Computed values

- CoLa2O6Tc [P21/c, monoclinic]: r²SCAN+U energy of formation -2.78 eV/atom
- RhTeI [C2/m]: G0W0 with spin-orbit coupling calculated band gap 1.03 eV